Simulation summary

## Si(100)-2×1 with both atoms of every dimer capped by a single H, reaction Si-H* + BCl3 → Si-BCl2* + HCl (ligand exchange on a hydrogen-ended surface), 1.18 nm² cell
transition-state theory on RPBE//r2SCAN+rVV10 results
remark: not checked against measurements
log10 of the rate of crossing the barrier in s⁻¹ (from the gas at 1 Torr, per free site, 100 °C): -24.6
log10 of the rate of crossing the barrier in s⁻¹ (from the gas at 1 Torr, per free site, 200 °C): -19.0
log10 of the rate of crossing the barrier in s⁻¹ (from the gas at 1 Torr, per free site, 300 °C): -15.3
log10 of the rate of crossing the barrier in s⁻¹ (from the gas at 1 Torr, per free site, 400 °C): -12.7